1. technetium trioxide fluoride [P2_1/c, No. 14]: an independent-particle absorption spectrum (r²SCAN+rVV10, shifted to HSE06's gap) Δn at 589 nm 0.464, real part of the complex refractive index at 589 nm 2.35, theoretical energy of the absorption threshold above the fundamental gap 0.07 eV
2. beta-stannous tungstate: an independent-particle absorption spectrum (r²SCAN, shifted to HSE06's gap) Δn at 589 nm 0.000, real part of the complex refractive index at 589 nm 2.12, theoretical energy of the absorption threshold above the fundamental gap 0.02 eV
3. Tc4O11F6 [P-1, No. 2]: an independent-particle absorption spectrum (r²SCAN+rVV10, shifted to HSE06's gap) Δn at 589 nm 0.294, real part of the complex refractive index at 589 nm 2.28, theoretical energy of the absorption threshold above the fundamental gap 0.38 eV
4. Hg3Sb2OF6 [C2, No. 5]: an independent-particle absorption spectrum (r²SCAN, shifted to HSE06's gap) Δn at 589 nm 0.715, real part of the complex refractive index at 589 nm 2.06, theoretical energy of the absorption threshold above the fundamental gap 0.04 eV
5. HgCd2Br6 [C222, No. 21]: an independent-particle absorption spectrum (r²SCAN+rVV10, shifted to HSE06's gap) Δn at 589 nm 0.044, real part of the complex refractive index at 589 nm 2.04, theoretical energy of the absorption threshold above the fundamental gap 0.03 eV
6. Hg8Sb3O4F15 [P-1, No. 2]: an independent-particle absorption spectrum (r²SCAN, shifted to HSE06's gap) Δn at 589 nm 0.422, real part of the complex refractive index at 589 nm 1.95, theoretical energy of the absorption threshold above the fundamental gap 0.47 eV
7. cadmium phosphorus triselenide [R-3, No. 148]: an independent-particle absorption spectrum (r²SCAN+rVV10, shifted to HSE06's gap) Δn at 589 nm 0.414, real part of the complex refractive index at 589 nm 2.94, theoretical energy of the absorption threshold above the fundamental gap 0.62 eV
8. TeBr2Cl2 [C2/c, No. 15]: an independent-particle absorption spectrum (r²SCAN+rVV10, shifted to HSE06's gap) Δn at 589 nm 0.157, real part of the complex refractive index at 589 nm 2.34, theoretical energy of the absorption threshold above the fundamental gap 0.09 eV
9. gallium(II) oxide [Pnnm, No. 58]: an independent-particle absorption spectrum (r²SCAN+rVV10, shifted to HSE06's gap) Δn at 589 nm 0.240, real part of the complex refractive index at 589 nm 2.06, theoretical energy of the absorption threshold above the fundamental gap 0.06 eV
10. dirubidium peroxide [Immm, No. 71]: an independent-particle absorption spectrum (r²SCAN+rVV10, shifted to HSE06's gap) Δn at 589 nm 0.132, real part of the complex refractive index at 589 nm 1.64, theoretical energy of the absorption threshold above the fundamental gap 0.48 eV
11. silver pyrotungstate [P-1, No. 2]: an independent-particle absorption spectrum (r²SCAN, shifted to HSE06's gap) Δn at 589 nm 0.119, real part of the complex refractive index at 589 nm 2.27, theoretical energy of the absorption threshold above the fundamental gap 0.10 eV
12. monoclinic NaSbS2 [C2/c]: an independent-particle absorption spectrum (r²SCAN+rVV10, shifted to HSE06's gap) Δn at 589 nm 0.488, real part of the complex refractive index at 589 nm 3.25, theoretical energy of the absorption threshold above the fundamental gap 0.33 eV
13. Na2PdSe2 [Cmc2_1, No. 36], gap: own, wavelength: 589, thickness: 500: r2SCAN meta-GGA Δn at 589 nm 2.708
14. SiCN [Pbcn, No. 60]: an independent-particle absorption spectrum (r²SCAN+rVV10, shifted to HSE06's gap) Δn at 589 nm 3.041, real part of the complex refractive index at 589 nm 3.24, theoretical energy of the absorption threshold above the fundamental gap 0.02 eV
15. cubic diantimony trioxide: an independent-particle absorption spectrum (r²SCAN, shifted to HSE06's gap) Δn at 589 nm 0.000, real part of the complex refractive index at 589 nm 2.13, theoretical energy of the absorption threshold above the fundamental gap 0.17 eV; vs experiment: refractive index = 2.073 (senarmontite, single crystal, at 671 nm); Sb2O3 (valentinite, Pccn): size of the birefringence = 0.17 (single crystal)
16. Sn2Ta2O7 [I41md]: an independent-particle absorption spectrum (r²SCAN, shifted to HSE06's gap) Δn at 589 nm 0.075, real part of the complex refractive index at 589 nm 2.58, theoretical energy of the absorption threshold above the fundamental gap 0.16 eV
17. SrSbSe2F [P2_1/c, No. 14]: an independent-particle absorption spectrum (r²SCAN+rVV10, shifted to HSE06's gap) Δn at 589 nm 0.785, real part of the complex refractive index at 589 nm 3.05, theoretical energy of the absorption threshold above the fundamental gap 0.02 eV
18. Cs2AgI5 [Pm]: an independent-particle absorption spectrum (r²SCAN+rVV10, shifted to HSE06's gap) Δn at 589 nm 4.443, real part of the complex refractive index at 589 nm 3.95, theoretical energy of the absorption threshold above the fundamental gap 0.11 eV
19. Ca3Sn12(BO3)10 [P-1, No. 2]: an independent-particle absorption spectrum (r²SCAN, shifted to HSE06's gap) Δn at 589 nm 0.116, real part of the complex refractive index at 589 nm 1.98, theoretical energy of the absorption threshold above the fundamental gap 0.11 eV
20. InSbO4 [I41md]: an independent-particle absorption spectrum (r²SCAN+rVV10, shifted to HSE06's gap) Δn at 589 nm 0.065, real part of the complex refractive index at 589 nm 2.03, theoretical energy of the absorption threshold above the fundamental gap 0.55 eV
21. tritin tetraoxide [P2_1/c, No. 14]: an independent-particle absorption spectrum (r²SCAN, shifted to HSE06's gap) Δn at 589 nm 0.133, real part of the complex refractive index at 589 nm 2.42, theoretical energy of the absorption threshold above the fundamental gap 0.38 eV
22. Cd2(BF4)As [P2_12_12_1, No. 19]: an independent-particle absorption spectrum (r²SCAN+rVV10, shifted to HSE06's gap) Δn at 589 nm 0.176, real part of the complex refractive index at 589 nm 2.15, theoretical energy of the absorption threshold above the fundamental gap 0.18 eV